{"formula": "ordered SrSe0.75S0.25", "sg": "R-3m", "xc": "r²SCAN with spin–orbit coupling", "valence-band split-off energy [eV]": 0.35, "valence-band spin-splitting energy [meV]": 0.00, "valence-band spin-splitting constant [eV Å]": 0.00, "conduction-band spin splitting [meV]": 0.00, "CB spin-splitting coefficient α [eV Å]": 0.00}
{"formula": "Ca2TeI2", "sg": "P-3m1", "xc": "r²SCAN with spin–orbit coupling", "valence-band split-off energy [eV]": 0.82, "valence-band spin-splitting energy [meV]": 0.00, "valence-band spin-splitting constant [eV Å]": 0.00, "conduction-band spin splitting [meV]": 0.00, "CB spin-splitting coefficient α [eV Å]": 0.00}
{"formula": "wurtzite indium(III) phosphide", "sg": "P63mc", "xc": "r²SCAN with spin–orbit coupling", "valence-band split-off energy [eV]": 0.093, "valence-band spin-splitting energy [meV]": 0.00, "conduction-band spin splitting [meV]": 0.00, "CB spin-splitting coefficient α [eV Å]": 0.06}
{"formula": "SrPtF6", "sg": "R-3", "xc": "r²SCAN with spin–orbit coupling", "valence-band split-off energy [eV]": 0.69, "valence-band spin-splitting energy [meV]": 0.00, "valence-band spin-splitting constant [eV Å]": 0.00, "conduction-band spin splitting [meV]": 0.00, "CB spin-splitting coefficient α [eV Å]": 0.00}
{"formula": "Ba2SrTeO6", "sg": "Fm-3m", "xc": "r²SCAN with spin–orbit coupling", "valence-band split-off energy [eV]": 0.018, "valence-band spin-splitting energy [meV]": 0.00, "valence-band spin-splitting constant [eV Å]": 0.00, "conduction-band spin splitting [meV]": 0.00, "CB spin-splitting coefficient α [eV Å]": 0.00}
{"formula": "C-type scandia", "xc": "r²SCAN with spin–orbit coupling", "valence-band split-off energy [eV]": 0.025, "valence-band spin-splitting energy [meV]": 0.00, "valence-band spin-splitting constant [eV Å]": 0.00, "conduction-band spin splitting [meV]": 0.00, "CB spin-splitting coefficient α [eV Å]": 0.00}
{"formula": "cubic potassium calcium chloride", "xc": "r²SCAN with spin–orbit coupling", "valence-band split-off energy [eV]": 0.064, "valence-band spin-splitting energy [meV]": 0.00, "valence-band spin-splitting constant [eV Å]": 0.00, "conduction-band spin splitting [meV]": 0.00, "CB spin-splitting coefficient α [eV Å]": 0.00}
{"formula": "BaSrBr2F2", "sg": "P4mm", "xc": "r²SCAN with spin–orbit coupling", "valence-band split-off energy [eV]": 0.52, "valence-band spin-splitting energy [meV]": 0.00, "conduction-band spin splitting [meV]": 0.00}
{"formula": "ye'elimite (C4A3$)", "sg": "I-43m", "xc": "r²SCAN with spin–orbit coupling", "valence-band split-off energy [eV]": 0.014, "valence-band spin-splitting energy [meV]": 0.00, "conduction-band spin splitting [meV]": 0.00}
{"formula": "La2MgS4", "sg": "I-42d", "xc": "r²SCAN with spin–orbit coupling", "valence-band split-off energy [eV]": 0.15, "valence-band spin-splitting energy [meV]": 0.00, "conduction-band spin splitting [meV]": 1}
{"formula": "NaCu3TiTe4", "sg": "P-43m", "xc": "r²SCAN with spin–orbit coupling", "valence-band split-off energy [eV]": 0.21, "valence-band spin-splitting energy [meV]": 0.00, "conduction-band spin splitting [meV]": 0.00}
{"formula": "Rb3HTe", "sg": "Pm-3m", "xc": "r²SCAN with spin–orbit coupling", "valence-band split-off energy [eV]": 0.68, "valence-band spin-splitting energy [meV]": 0.00, "valence-band spin-splitting constant [eV Å]": 0.00, "conduction-band spin-orbit splitting ΔSO [eV]": 0.003, "conduction-band spin splitting [meV]": 0.00}
{"formula": "Mg2Cd2Te3Se", "sg": "C2", "xc": "r²SCAN with spin–orbit coupling", "valence-band split-off energy [eV]": 0.73, "valence-band spin-splitting energy [meV]": 1, "valence-band spin-splitting constant [eV Å]": 0.10, "conduction-band spin splitting [meV]": 0.00, "CB spin-splitting coefficient α [eV Å]": 0.09}
{"formula": "rock-salt MgSe", "sg": "Fm-3m", "xc": "r²SCAN with spin–orbit coupling", "valence-band split-off energy [eV]": 0.41, "valence-band spin-splitting energy [meV]": 0.00, "valence-band spin-splitting constant [eV Å]": 0.00, "conduction-band spin splitting [meV]": 0.00, "CB spin-splitting coefficient α [eV Å]": 0.00}
{"formula": "Sr5OS4", "sg": "I4", "xc": "r²SCAN with spin–orbit coupling", "valence-band split-off energy [eV]": 0.095, "valence-band spin-splitting energy [meV]": 0.00, "conduction-band spin splitting [meV]": 0.00}
{"formula": "Cs2KTaTe4", "sg": "I-42m", "xc": "r²SCAN with spin–orbit coupling", "valence-band split-off energy [eV]": 0.41, "valence-band spin-splitting energy [meV]": 0.00, "valence-band spin-splitting constant [eV Å]": 0.06, "conduction-band spin splitting [meV]": 0.00, "CB spin-splitting coefficient α [eV Å]": 0.11}
{"formula": "La2ScAlS6", "sg": "P21/c", "xc": "r²SCAN with spin–orbit coupling", "valence-band split-off energy [eV]": 0.14, "valence-band spin-splitting energy [meV]": 0.00, "valence-band spin-splitting constant [eV Å]": 0.00, "conduction-band spin splitting [meV]": 0.00, "CB spin-splitting coefficient α [eV Å]": 0.00}
{"formula": "Cu2HgSiSe3S", "sg": "Cm", "xc": "r²SCAN with spin–orbit coupling", "valence-band split-off energy [eV]": 0.066, "valence-band spin-splitting energy [meV]": 14, "valence-band spin-splitting constant [eV Å]": 0.34, "conduction-band spin splitting [meV]": 4, "CB spin-splitting coefficient α [eV Å]": 0.45}
{"formula": "Cu3ScSe3", "sg": "R-3", "xc": "r²SCAN with spin–orbit coupling", "valence-band split-off energy [eV]": 0.20, "valence-band spin-splitting energy [meV]": 0.00, "valence-band spin-splitting constant [eV Å]": 0.00, "conduction-band spin splitting [meV]": 0.00, "CB spin-splitting coefficient α [eV Å]": 0.00}
{"formula": "SrSc2Se4", "sg": "Cmcm", "xc": "r²SCAN with spin–orbit coupling", "valence-band split-off energy [eV]": 0.35, "valence-band spin-splitting energy [meV]": 0.00, "valence-band spin-splitting constant [eV Å]": 0.00, "conduction-band spin splitting [meV]": 0.00, "CB spin-splitting coefficient α [eV Å]": 0.00}
{"formula": "Cs2NiH6", "sg": "Fm-3m", "xc": "r²SCAN with spin–orbit coupling", "valence-band split-off energy [eV]": 0.12, "valence-band spin-splitting energy [meV]": 0.00, "valence-band spin-splitting constant [eV Å]": 0.00, "conduction-band spin splitting [meV]": 0.00, "CB spin-splitting coefficient α [eV Å]": 0.00}
{"formula": "NaAu3TiSe4", "sg": "P-43m", "xc": "r²SCAN with spin–orbit coupling", "valence-band split-off energy [eV]": 0.084, "valence-band spin-splitting energy [meV]": 0.00, "conduction-band spin splitting [meV]": 0.00}
{"formula": "Mg3Hg2Se5", "sg": "I-4m2", "xc": "r²SCAN with spin–orbit coupling", "valence-band split-off energy [eV]": 0.23, "valence-band spin-splitting energy [meV]": 5, "valence-band spin-splitting constant [eV Å]": 0.27, "conduction-band spin splitting [meV]": 0.00}
{"formula": "RbC10", "sg": "Im-3", "xc": "r²SCAN with spin–orbit coupling", "valence-band split-off energy [eV]": 0.00, "valence-band spin-splitting energy [meV]": 0.00, "valence-band spin-splitting constant [eV Å]": 0.00, "conduction-band spin splitting [meV]": 0.00, "CB spin-splitting coefficient α [eV Å]": 0.00}
{"formula": "Sr6Si2NBr", "sg": "Fm-3m", "xc": "r²SCAN with spin–orbit coupling", "valence-band split-off energy [eV]": 0.045, "valence-band spin-splitting energy [meV]": 0.00, "valence-band spin-splitting constant [eV Å]": 0.00, "conduction-band spin splitting [meV]": 0.00, "CB spin-splitting coefficient α [eV Å]": 0.00}
{"formula": "double perovskite barium indium niobate", "xc": "r²SCAN with spin–orbit coupling", "valence-band split-off energy [eV]": 0.018, "valence-band spin-splitting energy [meV]": 0.00, "valence-band spin-splitting constant [eV Å]": 0.00, "conduction-band spin splitting [meV]": 0.00, "CB spin-splitting coefficient α [eV Å]": 0.00}
{"formula": "LiAl5S8", "sg": "F-43m", "xc": "r²SCAN with spin–orbit coupling", "valence-band split-off energy [eV]": 0.084, "valence-band spin-splitting energy [meV]": 0.00, "conduction-band spin splitting [meV]": 0.00}
{"formula": "Zn3TeSe2", "sg": "Cc", "xc": "r²SCAN with spin–orbit coupling", "valence-band split-off energy [eV]": 0.56, "valence-band spin-splitting energy [meV]": 0.00, "valence-band spin-splitting constant [eV Å]": 0.05, "conduction-band spin splitting [meV]": 0.00}
{"formula": "Lu(BH4)3", "sg": "Fm-3c", "xc": "r²SCAN with spin–orbit coupling", "valence-band split-off energy [eV]": 0.024, "valence-band spin-splitting energy [meV]": 0.00, "valence-band spin-splitting constant [eV Å]": 0.00, "conduction-band spin-orbit splitting ΔSO [eV]": 0.14, "conduction-band spin splitting [meV]": 0.00}
{"formula": "AcScO3", "sg": "Imma", "xc": "r²SCAN with spin–orbit coupling", "valence-band split-off energy [eV]": 0.16, "valence-band spin-splitting energy [meV]": 0.00, "valence-band spin-splitting constant [eV Å]": 0.00, "conduction-band spin splitting [meV]": 0.00, "CB spin-splitting coefficient α [eV Å]": 0.00}
{"formula": "C17H12BrF5N2", "sg": "P1", "xc": "r²SCAN with spin–orbit coupling", "valence-band split-off energy [eV]": 0.40, "valence-band spin-splitting energy [meV]": 18, "valence-band spin-splitting constant [eV Å]": 0.09, "conduction-band spin splitting [meV]": 1}
{"formula": "Li2BeSiSe4", "sg": "I-4", "xc": "r²SCAN with spin–orbit coupling", "valence-band split-off energy [eV]": 0.40, "valence-band spin-splitting energy [meV]": 6, "valence-band spin-splitting constant [eV Å]": 0.19, "conduction-band spin splitting [meV]": 0.00}